{"compound": "unsupported GaN(110) film (NaCl structure, Fm-3m, 9 cation layers)", "system": "bare", "method": "r²SCAN on r²SCAN+rVV10 geometries", "remark": "not checked against measurements", "energy of the crystal that it was cut from relative to the bulk wurtzite (P63mc) phase [meV per cation]": 929.5}